First-principles data

r2SCAN run on trigonal Mo₃VSe₇Te (space group P3m1), substitutional S impurity at the Se site (site 4 of 7), 1 in 21 finished: density of states within about 0.4 eV of the Fermi level = 0.181 states/eV per atom, spin polarisation near the Fermi level = -8.65 %, net spin moment of the cell = 3.021 μB, largest spin moment on one atom = 1.078 μB
r2SCAN run on tetragonal RhNi₄ (space group I4/mmm), (001) face, 8.7 Å film finished: mean distance to the nearest neighbour = 2.439 Å, distance between the film's outermost nuclei = 6.949 Å, shortest distance between two atoms = 2.412 Å
BEEF-vdW run on triclinic ordered Sc₃AsTe₁.₅Se₀.₅ (space group P-1), substitutional I impurity at the Te site (site 1 of 2), 1 in 9 finished: density of states within about 0.4 eV of the Fermi level = 0.554 states/eV per atom
LDA run on tetragonal ScHfN₂ (space group P4/mmm), (110) face, 4.5 Å film (remark: doubtful: it includes the strain energy of another functional's geometry) finished: surface energy = 2.00 J/m2
HSE06 run on monoclinic CoCu₄Al₅ (space group C2/m) finished: density of states within about 0.2 eV of the Fermi level = 0.250 states/eV per atom
BEEF-vdW run on C14 TiCr₂ (space group P6₃/mmc), substitutional Pt impurity at the Cr site (6-fold site), 1 in 24 (remark: doubtful: it includes the strain energy of another functional's geometry) finished: substitution energy = -1.08 eV
r2SCAN+SOC run on trigonal AuAgCuIn (space group P3m1), (11-20) face, 7.5 Å film (remark: doubtful: it includes the strain energy of another functional's geometry) finished: surface energy = 0.61 J/m2
HSE06 run on tetragonal Pd₅Au₂Cu (space group I4/mmm) (remark: doubtful: it includes the strain energy of another functional's geometry) finished: energy of formation = -0.13 eV/atom
PBEsol+SOC run on hexagonal MnCuGa (space group P-6m2) finished: density of states within about 0.2 eV of the Fermi level = 0.490 states/eV per atom, largest spin moment on one atom = 2.898 μB, largest orbital moment on one atom, in size = 0.012 μB
PBEsol+SOC run on tetragonal PuPd₂Si₂ (space group I4/mmm), (100) face, 6.1 Å film (remark: not the ground state) finished: density of states within about 0.2 eV of the Fermi level = 1.674 states/eV per atom, largest spin moment on one atom = 4.967 μB, largest orbital moment on one atom, in size = 2.780 μB
LDA run on monoclinic potassium hexafluoroarsenate (KAsF₆) (space group C2/m), (010) face, 11.5 Å film finished: electron affinity = 4.22 eV
HSE06 run on Ir4Rh4Ni (space group I4/mmm), (110) surface, 11.3 Å film (remark: doubtful: it includes the strain energy of another functional's geometry) finished: surface energy = 2.77 J/m2
WC run on CaPd₂Sn, thin (001)-oriented layer, about 11 Å thick (on the ordered crystal's own axes), with Cd for the outermost Ca finished: density of states within about 0.2 eV of the Fermi level = 0.493 states/eV per atom
SevenNet-0 (machine-learned potential) run on Ga6PSb5 (space group P3m1), neutral Sb interstitial, 36-atom cell, from the pure elements finished: defect formation energy = 1.31 eV
HSE06 run on monoclinic ordered Cd₀.₆Zn₀.₄S₀.₆Te₀.₄ (space group Cm), (010) face, 8.3 Å film finished: theoretical smallest direct gap = 2.641 eV
HSE06 run on monoclinic NaO₂Cl (space group C2/c) finished: theoretical smallest direct gap = 4.409 eV
r2SCAN run on orthorhombic Ga₅NAs₄ (space group Imm2), neutral missing Ga atom (next to 2 N), 30-atom cell finished: density of states within about 0.4 eV of the Fermi level = 0.237 states/eV per atom
AM05 run on rhombohedral FrOsF₆ (space group R-3), neutral Li interstitial defect, 24-atom cell finished: net spin moment of the cell = 8 μB, largest spin moment on one atom = 2.020 μB
HSE06 run on beta-cristobalite silica (space group I-42d) finished: onset of strong absorption (10 per μm) = 9.718 eV, reflectance at 589 nm = 2.934 %, refractive index at 589 nm = 1.413, extinction coefficient at 589 nm = 0.000, refractive index at 193 nm = 1.489, extinction coefficient at 193 nm = 0.000; vs expt.: SiO2 (amorphous): refractive index 1.458 (visible)
r2SCAN run on Ba2SiSe3S (space group P21) finished: energy of formation = -1.76 eV/atom
PBEsol run on Y4Zn4AlPb (space group P4/m) finished: highest zone-centre vibration of the computed cell = 232.6 cm⁻¹, energy of mixing from Y2Zn2Pb and Y2Zn2Al in the P4/mbm structure = -11.54 meV/atom
r2SCAN run on hexagonal gallium(III) sulfide, substitutional Cd impurity at the Ga site (site 2 of 2), 1 in 12 finished: net spin moment of the cell = 1 μB, largest spin moment on one atom = 0.392 μB
PET-MAD-S 1.6 (machine-learned potential) run on tetragonal ordered Hf₀.₅Zr₀.₅AuGe₂ (space group P4mm), neutral Au antisite on the Hf site, 32-atom cell, from the pure elements finished: defect formation energy = 3.49 eV
vdW-DF-C09 run on rhombohedral Ru₂IrCo₄ (space group R3m) finished: net moment = 0.79 μB/atom